Simulation summary

monoclinic WAs2 [C2/m], As(W)×, supercell of 36 atoms, under arsenic-rich conditions by HSE06 hybrid DFT (remark: doubtful: it includes the strain energy of another functional's geometry) → formation energy 2.00 eV
cubic Cu6BiO8 [Fm-3m], C(i)×, supercell size: 30 atoms by HSE06 hybrid DFT → density of states within about 0.4 eV of the Fermi level 0.335 states/eV per atom
orthorhombic KTlCu2Cl4 (010) [I222], d_slab = 14.7 Å by DFT (PBEsol) → electron affinity 3.19 eV
alpha-CaF2, Ce(Ca), 1 in every 8 substituted by r2SCAN meta-GGA → net spin moment of the cell 1.926 μB, largest spin moment on one atom 1.452 μB